Simulation summary

- TaB2 (space group P6/mmm), Ge migration by the interstitial mechanism: PBEsol on r²SCAN geometries (remark: not checked against measurements) migration barrier within the (001) plane 3.11 eV, Em (3D), upper bound 3.71 eV, highest saddle-point energy along the Ge diffusion path relative to bulk Ge 12.94 eV, true interstitial energy above the ground-state configuration on a host lattice site 3.22 eV, interstitial migration energy Em along a path that never takes a substitutional site 0.47 eV
- amorphous In-Zn oxide (In:Zn = 2:1), O atom (neighbours Zn at 2.05 Å (which has 5 O), In at 2.13 Å (6 O), In at 2.15 Å (6 O), In at 2.17 Å (6 O)), defect-free, quenched sample 3, 1 eV broadening, energy scale calibrated to ZnO's measured peak: r²SCAN with half a core hole (remark: not checked against measurements; a learned potential made the glass) oxygen K-edge photoabsorption cross section at peak 1 of 3 0.87 Mb, absolute height of the 2nd of 3 peaks in the oxygen K-edge absorption spectrum 0.88 Mb, peak absorption cross section σ_peak at the oxygen K edge (3rd peak out of 3) 1.03 Mb